First-principles data

When PdLa2Te [R-3m] is calculated with r2SCAN+rVV10, the formation energy per atom is -1.25 eV/atom.
We ran PBEsol+DMFT on PdLa2Si [Amm2] and found that its largest long-lived d-shell local moment in the paramagnetic state is 0.018 μ_B, its largest instantaneous d-shell magnetic moment is 0.761 μ_B and its mass enhancement m*/m is 1.003.
When HfMgNa2Te4 [P2/m] is calculated with DFT-PBEsol, the B0 is 34 GPa.
We ran DFT-PBEsol on Al3Cu2Ba [P6/mmm] (remark: without LO-TO splitting) and found that its highest Γ-point phonon frequency is 319 cm^-1.
We ran DFT-r2SCAN on HgCd2S2Te [Imm2] (remark: without LO-TO splitting) and found that its highest Γ-point phonon frequency is 260 cm^-1.
When In2AlCo4Ge [Pmmm] (+4.5% equibiaxial strain in (001), other strain components zero) is calculated with CHGNet 0.3.0 (machine-learned potential), the lowest Γ-point phonon frequency excluding acoustic modes (imaginary reported as negative) is -121.0 cm^-1.
When beryllium monosulfide (BeS) [Fm-3m] is calculated with DFT-HSE06 (remark: doubtful: it includes the strain energy of another functional's geometry), the formation energy per atom is -0.57 eV/atom. Measurements on BeS (zincblende, F-43m) find a formation enthalpy of -56 kcal/mol, or -1.21 eV/atom (298.15 K, solution calorimetry).
We ran DFT-r2SCAN on indium sesquioxide (In2O3) [C2/m] (-1.5% [100] uniaxial strain) and found that its lowest Γ-point phonon frequency excluding acoustic modes (imaginary reported as negative) is 64.23 cm^-1.
We ran DFT-PBEsol on In3AlP3Sb [Pm] (+2.4% [100] uniaxial strain) and found that its mean atomic volume is 26.2 A^3/atom.
When HgCs2IBr3 [Immm] is calculated with DFT (LDA), the mean atomic volume is 39.6 A^3/atom.
When Al2S2Se [Imm2] is calculated with HLE16, the orientationally averaged effective hole mass (harmonic average) is 1.160 mₑ.
We ran DFT-HSE06 on Zr2In [P63/mmc] and found that its lowest Γ-point phonon frequency excluding acoustic modes (imaginary reported as negative) is 73.34 cm^-1.
We ran DFT-r2SCAN on TiSiC2 [P-4m2] (+0.8% [100] uniaxial strain) (remark: without LO-TO splitting) and found that its highest Γ-point phonon frequency is 769 cm^-1.
We ran DFT-PBEsol on Ga3B4P7 [I-4m2] (biaxial ε∥ = -3%, (100) plane) (remark: without LO-TO splitting) and found that its highest Γ-point phonon frequency is 732 cm^-1.
We ran DFT-r2SCAN on Sc2Te [P4/nmm] (remark: doubtful: it relaxed to a cell whose proportions differ from the given one's by over 8%) and found that its B0 is 33 GPa.
When Sr3Ba3P3ICl2 [Cm] is calculated with DFT-PBEsol, the formation energy per atom is -1.64 eV/atom.
When W5Ta3 [Im-3m] is calculated with DFT-r2SCAN, the DOS within ~0.2 eV of EF is 0.499 states/eV per atom.
When In2TlCsBr4 [P2/m] (cell parameters taken from CsTlIn2I4) is calculated with DFT-HSE06, the calculated smallest direct gap is 3.387 eV.
When AgCNSe [Pnnm] is calculated with GW (G0W0@HSE06), the calculated Eg is 3.72 eV.
We ran DFT-HSE06 on AlGaSc2N4 [P4/mmm] and found that its calculated Eg is 1.54 eV.
When Ba2BeN2 [I4/mmm] (+1.5% uniaxial strain along [100]) is calculated with DFT-PBEsol, the strain energy is 1.109 meV/atom and the tension-positive uniaxial stress is 1.271 GPa.
When vanadium diphosphide (VP2) [P6/mmm] is calculated with HSE12s, the calculated Eg is 0.00 eV.
We ran r2SCAN+D3(BJ)-ATM on As2CuO4 [P4/ncc] (remark: not the ground state) and found that its maximum local spin moment is 0.640 μ_B.
We ran MACE-MPA-0 (machine-learned potential) on AlCuTi [Imma] (remark: without LO-TO splitting) and found that its highest Γ-point phonon frequency is 425 cm^-1.
We ran HSEsol+SOC on Hf2V3Pt [R-3m] (remark: without LO-TO splitting) and found that its highest Γ-point phonon frequency is 333 cm^-1.
We ran BLYP on Zn2WTi3 [P4/mmm] and found that its DOS within ~0.2 eV of EF is 0.897 states/eV per atom.
When SrLaCu2As2 [P-3m1] is calculated with PET-OMat-S (machine-learned potential), the lowest Γ-point phonon frequency excluding acoustic modes (imaginary reported as negative) is 86.23 cm^-1.
When CaSrBa2 [Cmm2] is calculated with vdW-DF3-opt1, the formation energy per atom is 0.02 eV/atom.
We ran rSCAN on CaIr2SiP [I4mm] (on the lattice of CaCo2SiP) and found that its DOS within ~0.2 eV of EF is 0.306 states/eV per atom.
We ran DFT-r2SCAN on TiPd7 [Fm-3m] (-1.5% biaxial strain in the (001) plane) and found that its DOS within ~0.2 eV of EF is 0.978 states/eV per atom, its strain energy is 3.321 meV/atom and its average in-plane normal stress (+ tensile, − compressive) is -2.686 GPa.
When FeInB2O6 [R-3] is calculated with DFT-r2SCAN (remark: not the ground state; doubtful), the electron effective mass is 3.31 mₑ.
We ran HSEsol on Cd3ZnMg6 [Cm] and found that its calculated Eg is 0.00 eV.